ZrRuI6 in P31m by LDA => V/N 33.1 Å^3/atom